HSE06@PBE predicts that a 2D form of monoclinic ordered Sn0.5Ge0.5Se (space group #11) (2-layer) has an ionization energy of 4.93 eV.
DFT (PBE) gives the (100) surface plane of tetragonal As2Ga3Sb (space group #119) (thickness t = 4.2 Å) an ionization energy of 4.90 eV.